Computed values

Within r²SCAN shifted to the HSE06 gap, RbKZnF4 (I4mm) is found to have a refractive index at long wavelengths of 1.45, an electronic permittivity of 2.11, a refractive index at 589 nm of 1.46, a birefringence at long wavelengths of 0.001, a birefringence at 589 nm of 0.001 and a Abbe number of 97.
C11H11N3O2 (P-1) was studied in r²SCAN+rVV10 shifted to the HSE06 gap, where its refractive index at long wavelengths equals 2.03, its electronic permittivity equals 4.13, its refractive index at 589 nm equals 2.62, its birefringence at long wavelengths equals 0.968, its birefringence at 589 nm equals 1.968 and its onset of direct absorption at 1 per μm equals 1.98 eV.
YAgSnS3 (Pnma) was studied in r²SCAN shifted to the HSE06 gap, where its refractive index at long wavelengths equals 2.79, its electronic permittivity equals 7.77, its refractive index at 589 nm equals 3.13, its birefringence at long wavelengths equals 0.154, its birefringence at 589 nm equals 0.215 and its onset of direct absorption at 1 per μm equals 2.47 eV.
Within r²SCAN+rVV10 shifted to the HSE06 gap, PaICl6 (P-1) is found to have a refractive index at long wavelengths of 1.94, an electronic permittivity of 3.76, a refractive index at 589 nm of 2.02, a birefringence at long wavelengths of 0.384, a birefringence at 589 nm of 0.449 and a Abbe number of 14.